Computed values

ScRh4ZnIn2 (P4/mmm, #123) / r²SCAN / EFG tensor eigenvalue Vzz for Sc -0.13 ×10²¹ V/m² / EFG asymmetry (Sc) 0.00 / Sc quadrupolar coupling magnitude 0.675 MHz / highest Sc NQR frequency 0.145 MHz / EFG tensor eigenvalue Vzz for Rh -2.02 ×10²¹ V/m² / EFG asymmetry (Rh) 0.26
Sr4SnBi (P4/mmm, #123) / r²SCAN / local magnetic moment on Sr 0.04 Bohr magnetons